Simulation summary

trigonal BiGaCsH (space group P3m1, No. 156) was studied in DFT (r2SCAN) (remark: without LO-TO splitting), where its highest zone-center phonon equals 1600 cm-1.
Within PET-MAD-S 1.6 (machine-learned potential), tetragonal Cu5AgPt4 (space group P4/mmm, No. 123) (remark: without LO-TO splitting) is found to have a highest zone-center phonon of 225 cm-1.
AlB3P2As2 (space group P3m1) was studied in MACE-MPA-0 (machine-learned potential) (remark: doubtful: it relaxed to a cell whose proportions differ from the given one's by over 8%; without LO-TO splitting), where its highest zone-center phonon equals 520 cm-1.
hexagonal Fe2Ge (space group P-62m, No. 189) was studied in DFT (PBEsol) (remark: without LO-TO splitting), where its highest zone-center phonon equals 318 cm-1.
Within DFT (PBEsol), Hf4CN3 (space group P4/mmm) (remark: without LO-TO splitting) is found to have a highest zone-center phonon of 591 cm-1.
Within SevenNet-0 (machine-learned potential), tetragonal AgNa2PO4 (space group I-42m, No. 121) (remark: without LO-TO splitting) is found to have a highest zone-center phonon of 941 cm-1.
monoclinic Ga4Ir2Sc3 (space group C2/m, No. 12) was studied in DFT (PBEsol) (remark: without LO-TO splitting), where its highest zone-center phonon equals 278 cm-1.
trigonal NiPtBa6 (space group P-31c, No. 163) was studied in PET-OMat-S (machine-learned potential) (remark: without LO-TO splitting), where its highest zone-center phonon equals 105 cm-1.
Within PET-OMat-S (machine-learned potential), trigonal ZnIr3Sc2 (space group P-3m1, No. 164) (remark: without LO-TO splitting) is found to have a highest zone-center phonon of 269 cm-1.
Within DFT (PBEsol), tetragonal SnGaPt4 (space group P4/mmm, No. 123) (remark: without LO-TO splitting) is found to have a highest zone-center phonon of 247 cm-1.
monoclinic MgBa2B2S6 (space group C2/m, No. 12) was studied in DFT (PBEsol) (remark: without LO-TO splitting), where its highest zone-center phonon equals 844 cm-1.
orthorhombic In5NiPd6 (space group Immm, No. 71) was studied in DFT (PBEsol) (remark: without LO-TO splitting), where its highest zone-center phonon equals 197 cm-1.
Within PET-OMAD-S+D3(BJ) (machine-learned potential), CaMg2PBi (space group P3m1) (remark: without LO-TO splitting) is found to have a highest zone-center phonon of 302 cm-1.
Within PET-MAD-S 1.6 (machine-learned potential), trigonal BiIn3Au3Sb2 (space group P3m1, No. 156) (remark: without LO-TO splitting) is found to have a highest zone-center phonon of 124 cm-1.
monoclinic Hf5SSe8Te (space group Cm, No. 8) was studied in PET-MAD-S 1.6+D3(BJ) (machine-learned potential) (remark: without LO-TO splitting), where its highest zone-center phonon equals 285 cm-1.
HfNbCSn (space group P63mc) was studied in MACE-MPA-0 (machine-learned potential) (remark: without LO-TO splitting), where its highest zone-center phonon equals 489 cm-1.
trigonal CoOsBaO6 (space group P312, No. 149) was studied in DFT (PBEsol) (remark: without LO-TO splitting), where its highest zone-center phonon equals 746 cm-1.
tetragonal NbHfTiC3 (space group I4mm, No. 107) was studied in PET-OMAD-S (machine-learned potential) (remark: without LO-TO splitting), where its highest zone-center phonon equals 697 cm-1.
monoclinic Sn3Pt7 (space group C2/m, No. 12) was studied in PET-OMat-S (machine-learned potential) (remark: without LO-TO splitting), where its highest zone-center phonon equals 169 cm-1.
monoclinic NbHf2Sc3N6 (space group C2/m, No. 12) was studied in DFT (PBEsol) (remark: without LO-TO splitting), where its highest zone-center phonon equals 599 cm-1.
Within PET-OMat-S (machine-learned potential), tetragonal NiCo2Y3 (space group P4/mmm, No. 123) (remark: without LO-TO splitting) is found to have a highest zone-center phonon of 197 cm-1.
tetragonal Ga2NiRhSr (space group I-4m2, No. 119) was studied in PET-OMat-S (machine-learned potential) (remark: without LO-TO splitting), where its highest zone-center phonon equals 248 cm-1.
rhombohedral MoVTi2C4 (space group R3m, No. 160) was studied in DFT (PBEsol) (remark: without LO-TO splitting), where its highest zone-center phonon equals 727 cm-1.
Within PET-MAD-S 1.6 (machine-learned potential), trigonal LuLiTe2 (space group P-3m1, No. 164) (remark: without LO-TO splitting) is found to have a highest zone-center phonon of 267 cm-1.
Within DFT (PBEsol), tetragonal AuPdSrAs2 (space group P4/nmm, No. 129) (remark: without LO-TO splitting) is found to have a highest zone-center phonon of 223 cm-1.
MgIrP (space group Pnma) was studied in PET-OMat-S (machine-learned potential) (remark: without LO-TO splitting), where its highest zone-center phonon equals 424 cm-1.
Within DFT (PBEsol), rhombohedral BiCuSr (space group R3m, No. 160) (remark: without LO-TO splitting) is found to have a highest zone-center phonon of 169 cm-1.
Within DFT (PBEsol), orthorhombic Co2Mn (space group Cmcm, No. 63) (remark: without LO-TO splitting) is found to have a highest zone-center phonon of 334 cm-1.
Within PET-OMAD-S (machine-learned potential), tetragonal Al4Sc5La (space group P4/mmm, No. 123) (remark: without LO-TO splitting) is found to have a highest zone-center phonon of 289 cm-1.
monoclinic CdAuKS2 (space group P2/c, No. 13) was studied in PET-OMat-S (machine-learned potential) (remark: without LO-TO splitting), where its highest zone-center phonon equals 324 cm-1.
LaO3 (space group Cmcm) was studied in SevenNet-0 (machine-learned potential) (remark: without LO-TO splitting), where its highest zone-center phonon equals 1060 cm-1.
monoclinic MoV6 (space group C2/m, No. 12) was studied in PET-MAD-S 1.6 (machine-learned potential) (remark: without LO-TO splitting), where its highest zone-center phonon equals 251 cm-1.